MoRh6Zn5 (space group Cmmm) by DFT (r2SCAN) → bulk resistivity times mean free path along the axis where the product is largest 24.5 ×10⁻¹⁶ Ω m²